Simulation summary

* gaseous CoCl(OH)⁺, quintet, cation of: chloro(hydroxo)cobalt: ωB97X-D3(BJ) Hirshfeld charge on the Co atom 0.88 e, Hirshfeld charge on the Cl atom 0.05 e, Hirshfeld charge on the hydroxo ligand 0.07 e, Hirshfeld spin population on the Co atom 3.04, Hirshfeld spin population on the Cl atom 0.41, Hirshfeld spin population on the hydroxo ligand 0.55
* gaseous Co(SiH3)(CO)2, name: dicarbonyl(silyl)cobalt: ωB97X-D3(BJ) (remark: a ground state's spin is unsure) Hirshfeld charge on the Co atom 0.12 e, Hirshfeld charge on the silyl ligand -0.24 e, least positive Hirshfeld charge on one carbonyl ligand 0.05 e, most positive Hirshfeld charge on one carbonyl ligand 0.06 e, Hirshfeld spin population on the Co atom 1.96, Hirshfeld spin population on the silyl ligand 0.04
* gaseous Co(CO)(NO)(N2), name: carbonyl(dinitrogen)(nitrosyl)cobalt: ωB97X-D3(BJ) Hirshfeld charge on the Co atom 0.12 e, Hirshfeld charge on the carbonyl ligand -0.01 e, Hirshfeld charge on the nitrosyl ligand -0.20 e, Hirshfeld charge on the dinitrogen ligand 0.10 e
* gaseous CoH2F⁻, quartet, anion of: fluorodihydridocobalt: ωB97X-D3(BJ) (remark: a structure keeps a stray imaginary mode) Hirshfeld charge on the Co atom -0.01 e, Hirshfeld charge on each H atom -0.26 e, Hirshfeld charge on the F atom -0.46 e, Hirshfeld spin population on the Co atom 2.76, Hirshfeld spin population on each H atom 0.07, Hirshfeld spin population on the F atom 0.10